Computed values

Q: What does DD-r²SCAN give for a C interstitial in alpha-aluminium oxide (total spin moment of 0 μB in the +4 charge state and 1 μB in the +3 charge state, with a metastable structure in the +3 charge state) (remark: the same atoms are lower as another defect; an unsure charge correction)?
A: The transition level above valence band (+4/+3) is 6.98 eV and the transition level below conduction band (+4/+3) is 3.17 eV.

Q: What does HSE06 ΔSCF on r²SCAN geometries give for an O atom (neighbours Ga at 1.90 Å (which has 4 O), Ga at 2.06 Å (5 O), Ga at 2.09 Å (5 O), In at 2.32 Å (6 O); 2.08 Å from the defect) at an O vacancy holding one H (charge +1; as H on metal; the missing O was bonded to 1 In and 3 Ga; nearest metals Ga at 2.1 Å, Ga at 2.1 Å, In at 2.2 Å, Ga at 2.4 Å and Ga at 3.2 Å) in amorphous In-Ga oxide (In:Ga = 1:2) (remark: not checked against measurements; a learned potential made the glass; without the cell's charged background, about 0.2 eV higher per unit of positive charge)?
A: The core-level O 1s binding-energy shift (relative to its element's mean in the defect-free film) is 0.85 eV.

Task: estimate the LAK on r²SCAN geometries result for an In atom (bonded to 5 O at 2.05 to 2.51 Å) in amorphous 1:1:2 indium-gallium-zinc oxide (pristine, quenched model 1) (remark: such values missed their lab check, which had only other elements; a learned potential made the glass).
Answer: quadrupole coupling C_Q of ¹¹⁵In -324 MHz

Q: What does HSE06 give for a Si dangling bond (backed by three O) near the interface of SiO2 on Si0.75Ge0.25(001) strained to Si (3.6 Å into the amorphous SiO2 from interface 2, total charge 0, reaction: Si-H + H2O → Si-OH + H2) (remark: one path at one site in one model; an end point may not be fully relaxed; the path dips below its start; not checked against measurements)?
A: The energy of the initial state relative to the neutral passivated site alone and H2O in the gas is -0.11 eV.

Q: What does rev-vdW-DF2 give for the surface reaction Ti(CH3CH(CH2)CH3)Cl3(ads) + H(ads) → TiCl3(ads) + CH3CH(CH3)CH3(ads) on aluminum-terminated Al3Ti(110)?
A: The Ti-C distance in the transition state (breaking bond) is 2.31 Å, the C-H distance in the transition state (forming bond) is 1.58 Å, the magnitude of the transition state's imaginary frequency (rigid slab) is 784 cm-1, the net Bader charge on the adsorbate in the transition state is -1.65 e and the zero-point correction to the forward barrier is -0.01 eV.

Task: estimate the optB88-vdW//rev-vdW-DF2 result for CCN(ads) → C2(ads) + N(ads) on Al-terminated γ-TiAl(110) (remark: the same calculation in rev-vdW-DF2 missed its lab check).
Answer: activation barrier from the adsorbed reactant 0.48 eV

Q: What does HISS give for a substitutional As impurity at the Si site in α-quartz silicon dioxide [P3221] (N↑ − N↓ equivalent to 0 μB at q = +1 and 1 μB at q = 0) (remark: one charge is never the lowest (negative U); such values missed their lab check)?
A: The relaxation energy (charge +1, from the geometry of charge 0) is 3.16 eV, the Huang Rhys factor (charge +1, from the geometry of charge 0) is 93, the effective phonon energy (charge +1, along the +1/0 configuration coordinate) is 31 meV, the relaxation energy (charge 0, from the geometry of charge +1) is 2.75 eV, the Huang Rhys factor (charge 0, from the geometry of charge +1) is 70 and the effective phonon energy (charge 0, along the +1/0 configuration coordinate) is 36 meV.

Task: estimate the RPBE//rev-vdW-DF2 result for C2H5 overlayer on RhAl(110) with both Al and Rh exposed (supercell area of 1.01 nm²) (remark: not checked against measurements; at best metastable in rev-vdW-DF2; a forced packing, past saturation).
Answer: mean formation energy per adsorbate (11.9 per nm², against CH4(g) and H2(g)) 4.34 eV

Task: estimate the optB88-vdW//rev-vdW-DF2 result for the reaction 1/2 [IrCl3]2(g) + 1/2 SiH3N(CH3)2(g) → Ir(s) + 1/2 SiHCl3(g) + 1/2 CH3NCH2(g) + 3/2 HCl(g) (remark: this method missed its lab check, putting depositions too far uphill).
Answer: electronic reaction energy -2.20 eV, reaction free energy with each gas at 1 bar (200 °C) -3.24 eV, reaction free energy with each gas at 1 bar (300 °C) -3.43 eV and reaction free energy with each gas at 1 bar (400 °C) -3.63 eV

Task: estimate the r2SCAN result for an O atom (neighbours Zn at 1.96 Å (which has 5 O), Zn at 2.01 Å (4 O), In at 2.11 Å (5 O), Ga at 2.18 Å (5 O); 3.49 Å from the defect) at an O vacancy holding one H (charge 0; as H on metal; the missing O was bonded to 2 In, 1 Ga and 1 Zn; nearest metals Ga at 2.1 Å, In at 2.2 Å, Zn at 2.3 Å, In at 2.3 Å and Zn at 3.3 Å) in amorphous form of InGaZnO4 (remark: not checked against measurements; a learned potential made the glass; the structure isn't a minimum in HSE06; it may ionize in a larger cell; this form is never the stable one in HSE06).
Answer: isotropic ¹⁷O hyperfine coupling -80.0 MHz, principal ¹⁷O hyperfine value (smallest in size) -67.0 MHz, principal ¹⁷O hyperfine value (middle in size) -68.0 MHz and principal ¹⁷O hyperfine value (largest in size) -104 MHz

Q: What does scalar-relativistic r²SCAN give for the Sr + Mo system (two neutral atoms in free space) (lowest-energy spin-unrestricted solution found) (remark: spin-contaminated, so the true ground state's may differ)?
A: The net number of unpaired spins (0.3 Å apart) is 0.00, the net number of unpaired spins (1.4 Å apart) is 0.00, the net number of unpaired spins (1.5 Å apart) is 0.00, the net number of unpaired spins (1.6 Å apart) is 0.00, the net number of unpaired spins (1.8 Å apart) is 0.00 and the net number of unpaired spins (2.2 Å apart) is 4.

Task: estimate the harmonic transition-state theory on r²SCAN+rVV10//rev-vdW-DF2 result for the reaction CHOH* → CH* + OH* on Mo/N-terminated β-Mo2N(001) (remark: the same calculation in rev-vdW-DF2 missed its lab check on barriers; the program warned about an electronic state; the saddle has no imaginary mode on a rigid slab).
Answer: log10 of the forward rate constant in s⁻¹ (200 °C) 10.8, log10 of the forward rate constant in s⁻¹ (300 °C) 11.2 and log10 of the forward rate constant in s⁻¹ (400 °C) 11.4

Q: What does r²SCAN-D4//ωB97X-D3(BJ) give for the gas-phase dissociative ionization e⁻ + AlH(OtBu) → Al(OtBu)⁺ + H + 2 e⁻ (remark: not checked against measurements)?
A: The thermochemical threshold energy at 0 K is 9.90 eV.

Task: estimate the PBEsol + Kubo-Greenwood result for randomly placed Ta atoms on Si sites in TaSi2 [P6222] (3.2 per 100 lattice sites, or 5% of the Si sites, atoms at rest, averaged over directions) (remark: not checked against measurements).
Answer: residual resistivity 114 μΩ cm and residual resistivity per defect concentration 36 μΩ cm per % of sites

Task: estimate the LAK ΔSCF on r²SCAN geometries result for a hydroxyl's O at interstitial H (charge -1; with two electrons trapped on metals) in amorphous form of Ga2O3 (remark: a learned potential made the glass; most sites include a lasting rearrangement of the glass; most sites are probably less stable than at charge +1).
Answer: scatter (1σ) of the core-level O 1s binding-energy shift (over 16 sites) 0.58 eV

Task: estimate the PBEsol on HSE06 geometries result for the C self-interstitial neighboring a substitutional As impurity at the Si site in 4H-silicon carbide [P63mc] (4H polytype, charge 0, spin 1/2, on the hexagonal site of Si, about Cs symmetry, nucleus: C with 1 C at 1.40 Å, 1 As at 1.77 Å and 3 Si at 1.98 to 2.22 Å, part of the defect and with the most spin).
Answer: isotropic ¹³C hyperfine coupling a 29.0 MHz, axial ¹³C hyperfine coupling b (A∥ = a + 2b) 39.1 MHz and net spin on the atom (in its Voronoi cell) 0.423 electrons

Task: estimate the B3LYP-D4/C-PCM result for the second transition state in the aqueous cleavage of the Si-As bond of SiH2(OH)-AsH2 (a cluster model of arsenic-doped silicon) by HF2⁻ (3 further explicit waters, etchant at 1 mol/L, associative path; at this point: Si-As breaks and H transfer).
Answer: Si-As distance (bond to the leaving group) 2.945 Å and magnitude of the imaginary frequency 331 cm-1

Q: What does r2SCAN give for an O atom (bonded to 2 In, 1 Ga and 1 Zn; 2.70 Å from the defect) at an O vacancy (charge +2; the missing O was bonded to 3 In and 1 Ga; nearest metals In at 2.2 Å, In at 2.3 Å, In at 2.4 Å, Ga at 2.4 Å and In at 3.1 Å) in amorphous 4:1:1 indium-gallium-zinc oxide (remark: not checked against measurements; a learned potential made the glass; without the cell's charged background, about 0.2 eV higher per unit of positive charge; with the core hole its sign may differ)?
A: The initial-state O 1s binding-energy shift (relative to its element's mean in the defect-free film) is 0.68 eV and the initial-state O 1s binding-energy shift (relative to the same atom without the defect) is 0.69 eV.

Q: What does RPBE on rescaled rev-vdW-DF2 geometries give for C in place of one Co atom 3.8 Å below the Si-terminated CoSi2(111) surface (remark: the same calculation in rev-vdW-DF2 missed its lab check on pure metals; the thin clean slab is slightly more stable with its upper planes slid)?
A: The substitution energy (C taken from gaseous CH4 minus 2 H2, Co returned to ferromagnetic solid Co) is 4.58 eV.

Task: estimate the LAK on r²SCAN geometries result for an O atom (bonded to 2 In and 2 Zn; to 2 In and 1 Zn without the defect; 3.42 Å from the defect) at interstitial H (charge -1; as a hydroxyl; nearest metals Zn at 2.5 Å, Ga at 2.5 Å, Zn at 2.5 Å, In at 2.6 Å and In at 2.8 Å) in amorphous 3:1:1 indium-gallium-zinc oxide (remark: such values missed their lab check; a learned potential made the glass; it may ionize in a larger cell; metals trap two of the electrons, and in HSE06 such forms are almost never as stable as charge +1; includes a lasting rearrangement of the glass).
Answer: quadrupole coupling C_Q of ¹⁷O 3.46 MHz

Q: What does transition-state theory on optB88-vdW//r²SCAN+rVV10 give for the reaction PhSH → SPh* + H* (by S-H scission; PhSH = benzenethiol) on clean Ru(0001) surface (10 Pa gas pressure, 1.01 nm² cell) (remark: r2SCAN+rVV10 missed its lab check on sticking probabilities; the saddle may be that of another motion)?
A: The Arrhenius activation energy of the reaction from the adsorbed state (250 °C) is 0.08 eV, the log10 of the rate constant of the reaction from the adsorbed state in s⁻¹ (250 °C) is 11.7, the log10 of the reverse rate constant in s⁻¹ (250 °C) is -1.6 and the log10 of the reaction probability per collision (250 °C) is 0.0.

Task: estimate the r²SCAN-D4//ωB97X-D3(BJ) result for the gas-phase dissociative ionization e⁻ + SiCl(NMe2)3 → Si(NMe2)3 + Cl⁺ + 2 e⁻ (remark: not checked against measurements).
Answer: thermochemical threshold energy at 0 K 17.97 eV

Task: estimate the r2SCAN result for 3C-SiC (F-43m) with Bi on 3.12% of the Si sites (1.5×10²¹ cm⁻³) (periodic array of neutral dopants, at the undoped r2SCAN lattice, no spin-orbit coupling) (remark: the same calculation in HSE06 missed its lab check).
Answer: Fermi level above the valence band edge 2.361 eV, optical effective mass of the electrons 0.379 m_e and unscreened plasma energy 2.35 eV

Task: estimate the CCSD(T)//ωB97X-D3(BJ) result for electron-impact ion-pair formation from gas-phase AlH3(OH2) giving AlH2(OH2)⁺ and H⁻ (remark: not checked against measurements).
Answer: thermochemical threshold energy at 0 K 8.59 eV